First-principles data

Pd6ZnIn5 (space group C2/m), Ag substituting for Pd (next to 7 In, 6 Pd and 1 Zn), 1 in 12 / DFT-PBEsol / density of states within about 0.4 eV of the Fermi energy 0.325 states/eV per atom
HfZr₄Zn (space group P4/mmm, no. 123) / MACE-MPA-0 (machine-learned potential) / cell volume per atom 21.6 Å³/atom
Hf2RuAu6 (space group C2/m), (001) surface, 12.4 Å film / DFT-PBEsol / surface energy 1.62 J/m²
Mg₆Pt₅Ag, film, in (001) orientation,, t_film ≈ 14 Å, surface ∥ parent {101}_tet, Zn replacing the outermost Mg / hybrid DFT (HSE06) / density of states within about 0.2 eV of the Fermi energy 0.240 states/eV per atom
La₄Ti₃O₁₂ (space group R3̄, no. 148), Cd_La defect (6-fold site), 1 out of 8 / DFT (r2SCAN) / net spin magnetic moment per cell 1 μB / maximum spin magnetic moment on a single atom 0.075 μB
Sc₃Pd₂Zn₃ (space group P6̄2m, no. 189) / MACE-MPA-0 (machine-learned potential) / elastic stiffness constant C44 42.57 GPa / Poisson's ratio (Hill) 0.314 / vL (polycrystal) 4.365 km/s / vt (polycrystal) 2.273 km/s / Debye temperature (elastic) 286.1 K
Cr₂CoGe (space group F4̄3m, no. 216), In_Ge defect, 1 out of 8 / SOGGA (remark: doubtful) / density of states within about 0.4 eV of the Fermi energy 0.972 states/eV per atom / spin polarization near EF 69.37 % / net spin magnetic moment per cell 7.361 μB / maximum spin magnetic moment on a single atom 1.781 μB
Co₂NiGa₃(110) surface (space group P4/mmm, no. 123), t_film = 3.9 Å / hybrid DFT (HSE06) (remark: doubtful: it includes the strain energy of another functional's geometry) / surface energy 0.63 J/m²
AgNCO (space group P2₁/m, no. 11) / HSE06+D3(BJ) / theoretical largest spacing between adjacent energy levels near the Fermi level 3.309 eV / theoretical highest occupied to lowest unoccupied eigenvalue gap 3.309 eV
Ni₇Li₃Cu₂ (space group Pmm2, no. 25) / DFT (r2SCAN) / volumetric mass density 7.087 g/cm3 / mean nearest-neighbour distance 2.420 Å / lattice parameter a 2.452 Å / unit-cell parameter b 7.434 Å / c-axis lattice parameter 7.181 Å / average distance from Cu to its 12 nearest neighbors 2.507 Å
TaVO₅ (space group Pnma, no. 62), H_O defect (site 1 of 4), 1 out of 20 / DFT (r2SCAN) / lattice parameter a 11.87 Å / unit-cell parameter b 5.542 Å / c-axis lattice parameter 6.916 Å / ⟨d⟩ from the doped site to its 2 NNs 1.986 Å / per-atom volume change ΔV/V0 -1.206 %
Ir₆Sn₂GeB₆ (space group Fmmm, no. 69) / DFT (r2SCAN) / theoretical energy gap 0.00 eV
Mo₃ReS₆Se₂ (space group Pmm2, no. 25), neutral S_Se defect, periodic cell with 24 atoms / r²SCAN+D3(BJ) / average nearest-neighbor outward relaxation at the defect site -0.026 Å
Sr2PtI (space group P21/m), (010) surface, 8.9 Å film / DFT-PBEsol / surface energy 0.59 J/m²
HfNbN₂ (space group P6̄m2, no. 187) / optB86b-vdW / density of states within about 0.4 eV of the Fermi energy 0.307 states/eV per atom
Ir3Ga2Al (space group P4/mmm) / DFT (r2SCAN) / density of states within about 0.2 eV of the Fermi energy 0.349 states/eV per atom
ZrTi₄Fe₅ (space group P4/mmm, no. 123) / EAM (force field) / bulk modulus 140 GPa
Sc₃Ni₈In (space group P3m1, no. 156), Lu_Sc defect (next to 1 In, 12 Ni and 3 Sc), x_Lu = 11.1% / DFT (r2SCAN) / density of states within about 0.4 eV of the Fermi energy 0.805 states/eV per atom
Ba₄ZnAl (space group P4/mmm, no. 123) / optB88-vdW / density of states within about 0.4 eV of the Fermi energy 0.970 states/eV per atom
Cd₂STe (space group I4̄2d, no. 122), neutral Te_S defect, periodic cell with 40 atoms / TPSSh / theoretical largest spacing between adjacent energy levels near the Fermi level 1.551 eV / theoretical highest occupied to lowest unoccupied eigenvalue gap 1.551 eV
KGdS₂(112̄0) surface (space group R3̄m, no. 166), t_film = 4.0 Å / PBEsol+SOC / surface energy 0.59 J/m²
NiPt₇Al₄ (space group Pm, no. 6) / EAM (force field) (remark: doubtful: it relaxed to a cell whose proportions differ from the given one's by over 8%) / cell volume per atom 14.7 Å³/atom
CuAlF₆(112̄0) surface (space group R3̄, no. 148), t_film = 9.7 Å / hybrid DFT (HSE06) / net magnetic moment μ 0.12 μB/atom
La₂CoMnO₆(112̄0) surface (space group R3̄, no. 148), t_film = 8.2 Å / DFT-PBEsol / WF 4.62 eV
Zr6SnBi2 (space group P-62m), (10-10) surface, 20.0 Å film / SOGGA / WF 3.64 eV
CdZn3Se4 (space group Pmm2), neutral Zn vacancy (site 1 of 2), 32-atom cell, from the pure elements / r²SCAN+rVV10 / energy of formation 3.67 eV
chalcopyrite AgInTe₂, Re_Ag defect, 1 out of 10 / r²SCAN+D3(BJ) / substitution energy E_sub 3.94 eV
InAlSb2 (space group P-4m2), neutral In vacancy, 32-atom cell / hybrid DFT (HSE06) (remark: doubtful: the cells may be in different spin or electronic states, so their differences needn't come from the stated change) / theoretical largest spacing between adjacent energy levels near the Fermi level 0.470 eV
NbOBr2 (space group C2) / DFT (LDA) / theoretical min. direct gap 0.944 eV
Pb₄S₃Se (space group Pmmn, no. 59) / DFT (r2SCAN) / cell volume per atom 27.4 Å³/atom
Ni₃Si (space group Pm3̄m, no. 221), Be_Ni defect, 1 out of 24 / OFR2 / density of states within about 0.4 eV of the Fermi energy 0.470 states/eV per atom
Sc₂Ni₂Zn(010) surface (space group Immm, no. 71), t_film = 5.1 Å / hybrid DFT (HSE06) / density of states within about 0.2 eV of the Fermi energy 0.630 states/eV per atom